DFT results

NiMo0.375W0.625O4 (P2/c), random alloy | r2SCAN+U | volume: 10.7 Å³/atom